DFT results

Crystal & Space group & Functional & Average volume per atom [Å3/atom] \\
\hline
YbNi2P2 & I4/mmm & MACE-MPA-0 (machine-learned potential) & 14 \\
Sc2ZrNiCu2Ga3 & Amm2 & HSE06 hybrid DFT & 16 \\
Ba5CaAs6 & Amm2 & DFT (PBEsol) & 33 \\
monoclinic Cr-Co compound CrCo2 & P21/m & r2SCAN meta-GGA & 10 \\
orthorhombic cobalt gallium germanide (Co3Ga2Ge2) & Immm & DFT (PBEsol) & 13 \\
ScAgTe2 & P-3m1 & PET-OMAD-S (machine-learned potential) & 25 \\
D022 NbAl3 & - & DFT (PBEsol) & 16 \\
monoclinic Y2Fe2CSi2 & C2/m & PET-OMat-S (machine-learned potential) & 15 \\
tetragonal magnesium silver bismuth antimonide (Mg4Ag4BiSb3) & I4mm & MACE-MPA-0 (machine-learned potential) & 23 \\
orthorhombic platinum telluride (PtTe5) & Cmmm & r2SCAN meta-GGA & 31 \\
rhombohedral zirconium carbide (Zr2C) & R-3m & SevenNet-l3i5 (machine-learned potential) & 18 \\
tetragonal Ni4BC & I422 & PET-OMat-S (machine-learned potential) & 9 \\
tetragonal ordered Si0.5Ge0.5 & P4122 & GAM & 22 \\
orthorhombic ordered InP0.4Sb0.6 & Immm & SevenNet-l3i5 (machine-learned potential) & 26 \\
Ti4TaV3N4 & I4mm & SevenNet-0 (machine-learned potential) & 12 \\
orthorhombic calcium copper oxide (Ca2Cu3O5) & Cmmm & MACE-MPA-0 (machine-learned potential) & 12 \\
monoclinic HfSi4Ge2C7 & Cm & r2SCAN meta-GGA & 12 \\
triclinic strontium calcium gallium phosphide (Sr2CaGa2P4) & P1 & MACE-MPA-0+D3(BJ) (machine-learned potential) & 23 \\
orthorhombic ordered Rb0.5K0.5C & Pnma & PET-MAD-S 1.6 (machine-learned potential) & 26 \\
monoclinic Ga2SSeTe & Cc & MACE-MPA-0+D3(BJ) (machine-learned potential) & 26 \\
rhombohedral Sr3In3Sn2GeH3 & R3 & r2SCAN meta-GGA & 24 \\
tetragonal Ta-Mo compound Ta8Mo & I4/mmm & r2SCAN meta-GGA & 18 \\
monoclinic ordered Ga0.25Al0.75P0.5Sb0.5 & Cm & PET-OMat-S (machine-learned potential) & 25 \\
Rb2ZrBr6 & Fm-3m & SevenNet-0 (machine-learned potential) & 37 \\